GeSSe [Pmm2] by rVV10 (remark: doubtful: it relaxed to a cell whose proportions differ from the given one's by over 8%) => lowest ω$_{opt}$(Γ) (< 0 if imaginary) 66.59 1/cm
CuMg$_4$Rh$_3$ [I4/mmm, tetragonal] by r²SCAN => density of states within about 0.2 eV of the Fermi energy 0.324 states/eV per atom
K$_2$O$_4$Zn$_3$ [C2/c, monoclinic], O-site N (site 1 of 2), 1/16 substitution by SevenNet-0+D3(BJ) (machine-learned potential) => substitution energy 3.92 eV
AlB2-type B$_2$Nb [P6/mmm, hexagonal], B-site Al, dopant: Al, 12.5% by GGA-PBEsol => density of states within about 0.4 eV of the Fermi energy 0.339 states/eV per atom
Mo$_3$S$_3$Te$_5$W [Pm, monoclinic], neutral Mo monovacancy (site 3 of 3), 24 atoms per supercell by r2SCAN+rVV10 => mean outward displacement of first-shell atoms from the defect site 0.091 Å, displacement d$_{max}$ of the most displaced host atom 0.554 Å
AsHgSbSn$_3$ [P2$_1$/m, monoclinic] by MACE-MPA-0 (machine-learned potential) => formation energy per atom 0.01 eV per atom
Co$_8$Ta$_3$Ti [P-4m2, tetragonal], Ta-site Sn (next to 12 Co and 4 Ta), 1/6 substitution by PET-OMat-S (machine-learned potential) => substitution energy 0.70 eV
AsBiCa$_4$O [Cmcm, orthorhombic] by r²SCAN => formation energy per atom -1.83 eV per atom